Calculated properties

r²SCAN+rVV10 run on a shorted capacitor of tetragonal (P4mm) BaTiO3 (001) between Pt(001) electrodes, 9 cation planes thick, ending in TiO2, fcc Pt strained to fit the film, abrupt single-domain model (remark: not checked against measurements) finished: lower principal epitaxial strain of the electrode on the film (tensile positive) = 0.8 %, electrode ε1 (higher principal value, matched to film, tensile +) = 0.8 %
r²SCAN+rVV10 run on short-circuited SrRuO3/PbTiO3/SrRuO3 (001) capacitor with a tetragonal P4mm film and RuO2-terminated electrodes, film: 17 cation layers, termination: PbO, electrodes: SrRuO3 (cubic perovskite) strained to the film, model: abrupt single-domain (remark: not checked against measurements) finished: lower principal epitaxial strain of the electrode on the film (tensile positive) = -1.0 %, electrode ε1 (higher principal value, matched to film, tensile +) = -1.0 %